{"formula": "the second intermediate in the aqueous cleavage of the Si-O bond of Si(OSiH3)F2-OSiH3 (a cluster model of SiO2) by HF", "case": "1 further explicit water, etchant at 1 mol/L, associative path; at this point: adduct", "xc": "B3LYP-D4/C-PCM", "silicon–oxygen separation along the bond to the leaving group [Å]": 1.876}
{"formula": "gaseous SnCl4(NH3)⁺", "case": "doublet, cation of: amminetetrachlorotin", "xc": "ωB97X-D3(BJ)", "∠(Cl–Sn–N)_max [°]": 156}
{"formula": "Si(nPr)(OMe)3 adsorbed on amorphous Si3N4 with 4.3 NH2 and 4.3 NH per nm²", "case": "coverage 0.43 per nm², intact", "xc": "RPBE-D3//r2SCAN+rVV10", "remark": "not checked against measurements; one small patch, and a learned potential made the glass; the surface is metastable, as it has a lower form", "E_slab+ads − E_slab − E_ads,free [eV]": -0.91}
{"formula": "CH3I* on the Si-terminated RhSi(011) surface (MnP structure type, axes b < a < c)", "xc": "rev-vdW-DF2", "ΔZPE of adsorption [eV]": 0.01, "net atoms-in-molecules (AIM) charge of the adsorbate [e]": 0.09, "ΔΦ_ads at an area of 1.58 nm² per adsorbate [eV]": -0.42, "highest harmonic wavenumber of the adsorbate [cm-1]": 3103}
{"formula": "aluminum", "sg": "Fm-3m, No. 225", "case": "strained along the (110) plane normal, no lateral cell relaxation", "xc": "r2SCAN meta-GGA", "remark": "past the first instability in r2SCAN", "true tensile stress at 18% strain [GPa]": 11.4, "true tensile stress at 21% strain [GPa]": 11.7, "true tensile stress at 24% strain [GPa]": 11.9, "true tensile stress at 27% strain [GPa]": 12.0, "true tensile stress at 30% strain [GPa]": 12.0, "true tensile stress at 33% strain [GPa]": 11.9}
{"formula": "2×1 reconstruction of Ge(100) with one H at each end of every dimer", "case": "ordered monolayer of the alkene C13H26 (Ge-H* + R-CH=CH2 → Ge-CH2CH2R*, R = undecyl), grafting density 3.13 molecules/nm², 1 per simulation cell", "xc": "optB88-vdW on rev-vdW-DF2 geometries", "remark": "not checked against measurements", "average reaction energy per adsorbate (uncoated surface and gas as reference, negative = favourable) [eV]": -2.62}
{"formula": "4H-silicon carbide", "case": "Au interstitial defect (Au_{i}), net magnetization 0 μB (q = +1), 1 μB (q = 0), metastable geometry for q = +1", "xc": "r2SCAN meta-GGA", "remark": "one charge is never the lowest (negative U); such values missed their lab check", "relaxation energy in charge state +1, from the equilibrium geometry of charge state 0 [eV]": 0.61, "electron–phonon coupling strength (Huang–Rhys factor) in charge state +1, from the geometry of charge state 0": 26, "effective phonon energy at charge +1, +1/0 configuration coordinate [meV]": 21, "relaxation energy in charge state 0, from the equilibrium geometry of charge state +1 [eV]": 0.70, "electron–phonon coupling strength (Huang–Rhys factor) in charge state 0, from the geometry of charge state +1": 27, "effective phonon energy at charge 0, +1/0 configuration coordinate [meV]": 23}
{"formula": "reaction Ru(tmm)* → Ru* + tmm* on Ru(10-11)", "case": "tmm: trimethylenemethane", "xc": "optB88-vdW//rev-vdW-DF2", "remark": "this method puts whole depositions too far uphill", "ΔrE for separately adsorbed species [eV]": -0.09}
{"formula": "ZrO2 with the monoclinic P21/c structure and dual cation substitution by Ca (3.12%) and Nb (6.25%)", "case": "fully relaxed Zr29Nb2CaO64 supercell, one special quasi-random structure", "xc": "r2SCAN+rVV10", "remark": "not checked against measurements", "mean electronic dielectric constant": 4.96}
{"formula": "pair of neutral Y and Os atoms in vacuum", "case": "energy: CM frame, scattering: classical, potential: repulsive part, state: lowest found", "xc": "scalar-relativistic MP2", "remark": "not checked against measurements; far from CCSD(T), as second order isn't enough", "transport cross-section σtr at E = 100 eV [Å²]": 4.77, "transport cross-section σtr at E = 300 eV [Å²]": 3.24, "transport cross-section σtr at E = 1000 eV [Å²]": 1.91}
{"formula": "wurtzite Al0.75Sc0.25N with C and O substituting for 4.17% and 4.17% of the anions, respectively", "case": "fully relaxed Al36Sc12C2N44O2 supercell, one special quasi-random structure", "xc": "r2SCAN meta-GGA", "remark": "the same calculation in r2SCAN+rVV10 missed its lab check", "kt2 (electromechanical coupling) [%]": 16.4}
{"formula": "adsorbate-free Cu(111)", "case": "C atom (bonded to H and 2 C, and to Cu of the surface) of intact adsorbed hexafluoroacetylacetone (enol), coverage = 1.14/nm2", "xc": "PBEsol ΔSCF on r2SCAN+rVV10 geometries", "remark": "its lab check passed, but had no case like this", "binding energy of the C 1s photoemission line (zero at the Fermi level, calibrated using one measured line) [eV]": 284.30}
{"formula": "amorphous SiO2 with 4.1 OH/nm²", "case": "inhibitor layer of butyl(dimethylamino)dimethylsilane (bound by SiMe2(nBu)(NMe2) + H* → SiC6H15* + C2H7N), 1.45 nm² slab cell, inhibitor loading 0.7 molecules/nm²", "xc": "r2SCAN+rVV10", "remark": "one patch of a glass that a learned potential made; the slab has a lower form", "mean d(Si-O) of the bonds to the surface [Å]": 1.68, "mean Q_Bader of a molecule's largest adsorbed fragment [e]": 0.89, "change in the cell's dipole moment from the uninhibited surface (positive if its positive end points outward) [e Å]": 0.22}
{"formula": "pristine anatase TiO2(101)", "case": "ordered monolayer of the sulfonic acid C8H18O3S (R-SO3H → RSO3* + H*, R = octyl, H* on a surface anion)", "xc": "optB88-vdW on rev-vdW-DF2 geometries", "remark": "this kind of calculation missed its lab check", "coverage Γ of lowest E per molecule (tested at 2.58, 3.45 and 5.17) [molecules/nm²]": 2.58}
{"formula": "ruthenium at the coincidence-lattice interface of iridium (111) with the titanium-terminated (111) face of TiN", "case": "1 solute per 1.02 nm², 16:13 surface unit cell match, twist angle 13.9°, TiN strain 0.8% and 0.8%", "xc": "RPBE", "remark": "the same calculation in r2SCAN missed its lab check; an idealized interface, with no sites tried inside the TiN; the conductor would break within itself first", "free-surface minus interface segregation energy per solute atom (Rice-Wang, negative = embrittling), with the solute on the TiN fracture surface [eV]": 0.20}
{"formula": "pair of neutral Ti and Pb atoms in vacuum", "case": "zero of energy at infinitely separated atoms, lowest electronic state obtained", "xc": "scalar-relativistic PBE0", "remark": "not checked against measurements; lacks spin-orbit coupling, which matters here", "interatomic potential energy U(r) at r = 1 Å [eV]": 190.5, "interatomic potential energy U(r) at r = 1.1 Å [eV]": 127.1, "interatomic potential energy U(r) at r = 1.2 Å [eV]": 85.74, "interatomic potential energy U(r) at r = 1.3 Å [eV]": 57.98, "interatomic potential energy U(r) at r = 1.4 Å [eV]": 39.26, "interatomic potential energy U(r) at r = 1.5 Å [eV]": 26.12}